Computed values

Fe3Pb (P6_3/mmc, No. 194) by PBEsol+SOC -> electronic density of states near the Fermi level (within about 0.2 eV) 0.632 states/eV per atom, largest single-site spin moment (m_max) 2.488 μ_B, largest magnitude of the atomic orbital moment μ_L 0.082 μ_B
Ti2ZnGa3 (R-3m) by r2SCAN -> electronic density of states near the Fermi level (within about 0.2 eV) 0.563 states/eV per atom, isotropically averaged Drude plasma energy 2.586 eV, ω_p (basal plane) 2.657 eV, c-axis Drude plasma frequency 2.438 eV, (ρλ)_avg over directions 20.88 10⁻¹⁶ Ω m², basal-plane ρλ 20.04 10⁻¹⁶ Ω m²
Ti2YS (R3m), on the lattice of Ti2InS by PBEsol -> electronic density of states near the Fermi level (within about 0.2 eV) 0.947 states/eV per atom, Fermi velocity averaged over the Fermi surface 2.268 10⁵ m/s
CeCoSi2 (Cmcm, No. 63) by PBEsol -> electronic density of states near the Fermi level (within about 0.2 eV) 1.304 states/eV per atom, spin polarization around the Fermi energy 13.20 %, largest single-site spin moment (m_max) 0.491 μ_B
ScAuAg (I4mm, No. 107), [110] axis strained by +2%, remaining dimensions unchanged by WC -> electronic density of states near the Fermi level (within about 0.2 eV) 0.389 states/eV per atom, Fermi velocity averaged over the Fermi surface 5.335 10⁵ m/s
dihafnium sulfide (P6_3/mmc, No. 194), +0.75% biaxial strain parallel to (0001) by PBEsol -> electronic density of states near the Fermi level (within about 0.2 eV) 0.419 states/eV per atom, strain energy 1.342 meV/atom, ⟨σ_∥⟩ (tension positive) 1.693 GPa
TiCuZnAl (F-43m) by AM05 -> electronic density of states near the Fermi level (within about 0.2 eV) 0.583 states/eV per atom, Fermi velocity averaged over the Fermi surface 3.113 10⁵ m/s
ScZr3 (P-6m2, No. 187), lattice parameters set to YZr3 values by r²SCAN+SOC -> electronic density of states near the Fermi level (within about 0.2 eV) 1.078 states/eV per atom, Fermi velocity averaged over the Fermi surface 2.346 10⁵ m/s
Cd4SnTe5 (I4/mmm, No. 139) by PBEsol -> electronic density of states near the Fermi level (within about 0.2 eV) 0.315 states/eV per atom
Ba2Pt3Ga (Pmm2, No. 25) by BEEF-vdW -> electronic density of states near the Fermi level (within about 0.2 eV) 0.454 states/eV per atom
fluorite-type nickel disilicide by HSE06 -> electronic density of states near the Fermi level (within about 0.2 eV) 0.239 states/eV per atom, Fermi velocity averaged over the Fermi surface 7.604 10⁵ m/s
Zr2N (P42/mnm) by r2SCAN -> electronic density of states near the Fermi level (within about 0.2 eV) 0.447 states/eV per atom, isotropically averaged Drude plasma energy 4.005 eV, ω_p (basal plane) 3.175 eV, c-axis Drude plasma frequency 5.289 eV, (ρλ)_avg over directions 14.92 10⁻¹⁶ Ω m², basal-plane ρλ 23.50 10⁻¹⁶ Ω m²
TiNbAl4 (F-43m, No. 216) by PBEsol -> electronic density of states near the Fermi level (within about 0.2 eV) 0.480 states/eV per atom, Voigt–Reuss–Hill shear modulus 98.85 GPa, Hill-averaged Young's modulus 237.6 GPa, elastic stiffness coefficient c11 275.9 GPa, elastic stiffness coefficient c12 61.08 GPa, elastic stiffness coefficient c44 93.52 GPa
LaCuZnGa2 (I-4m2, No. 119) by PBEsol -> electronic density of states near the Fermi level (within about 0.2 eV) 0.394 states/eV per atom, Voigt–Reuss–Hill shear modulus 47.14 GPa, Hill-averaged Young's modulus 120.4 GPa, elastic stiffness coefficient c11 164.1 GPa, elastic stiffness coefficient c12 38.40 GPa, elastic stiffness coefficient c13 68.88 GPa
HfSnSe4 (C2/m, No. 12) by rVV10 -> electronic density of states near the Fermi level (within about 0.2 eV) 0.318 states/eV per atom
EuGe2-type barium disilicide, -2.25% biaxial strain parallel to (11-20) by r²SCAN+SOC -> electronic density of states near the Fermi level (within about 0.2 eV) 0.318 states/eV per atom, Fermi velocity averaged over the Fermi surface 5.712 10⁵ m/s, strain energy 9.380 meV/atom, ⟨σ_∥⟩ (tension positive) -2.690 GPa
VWAuPt (Pmmm, No. 47) by LDA -> electronic density of states near the Fermi level (within about 0.2 eV) 0.904 states/eV per atom, Fermi velocity averaged over the Fermi surface 3.285 10⁵ m/s
CoPdCu2N (P4/mmm), -4.5% biaxial strain in the (001) plane, other dimensions held by SCAN+rVV10 (remark: doubtful) -> electronic density of states near the Fermi level (within about 0.2 eV) 0.575 states/eV per atom, strain energy 77.99 meV/atom
Y2RhPd (Fm-3m) by MS2 -> electronic density of states near the Fermi level (within about 0.2 eV) 0.516 states/eV per atom, Fermi velocity averaged over the Fermi surface 6.631 10⁵ m/s
SrZn4 (I4/mmm, No. 139) by PBEsol -> electronic density of states near the Fermi level (within about 0.2 eV) 0.363 states/eV per atom, isotropically averaged Drude plasma energy 5.826 eV, ω_p (basal plane) 5.730 eV, c-axis Drude plasma frequency 6.013 eV, (ρλ)_avg over directions 13.19 10⁻¹⁶ Ω m², basal-plane ρλ 13.61 10⁻¹⁶ Ω m²
NbTa4Mo (P3m1) by PBEsol -> electronic density of states near the Fermi level (within about 0.2 eV) 1.111 states/eV per atom, Voigt–Reuss–Hill shear modulus 65.36 GPa, Hill-averaged Young's modulus 178.0 GPa, elastic stiffness coefficient c11 295.3 GPa, elastic stiffness coefficient c12 175.2 GPa, elastic stiffness coefficient c13 173.2 GPa
ThSi2-type YSi2 (I41/amd), -1.5% biaxial strain in the (110) plane by HSE06 -> electronic density of states near the Fermi level (within about 0.2 eV) 0.295 states/eV per atom, strain energy 5.398 meV/atom, ⟨σ_∥⟩ (tension positive) -3.061 GPa
tin telluride (Pnma, No. 62) by LDA -> electronic density of states near the Fermi level (within about 0.2 eV) 0.038 states/eV per atom
Ti2WRh (P4/mmm) by rSCAN -> electronic density of states near the Fermi level (within about 0.2 eV) 0.607 states/eV per atom, Fermi velocity averaged over the Fermi surface 3.960 10⁵ m/s